Calculated properties

Formula & Space group & Case & Method & Ionization potential [eV] \\
\hline
BNbO$_{4}$ & F$\bar{4}$3m & (110) facet, 13.4 Å slab & HISS+SOC & 8.11 \\
SrLaCuTe$_{3}$ & P2$_{1}$/m & (010) facet, 6.6 Å slab & DFT (PBEsol) & 4.24 \\
PbO (lead(II) oxide) & Pnma & sheet, layer count 1 & BEEF-vdW & 4.95 \\
Li2PdBr6 & P-31m & sheet, 3 layers & TASK & 7.52 \\
NaTaOCl$_{4}$ & C2/m & sheet, layer count 1 & optB88-vdW & 7.82 \\
double perovskite La$_{2}$FeCoO$_{6}$ & R$\bar{3}$ & (11$\bar{2}$0) facet, 5.4 Å slab & HSE12 & 6.34 \\
AcSCl & F$\bar{4}$3m & (110) facet, 17.2 Å slab & r2SCAN meta-GGA & 5.17 \\
Mg$_{3}$S$_{2}$Se & Immm & (010) facet, 5.3 Å slab & TASK & 5.40 \\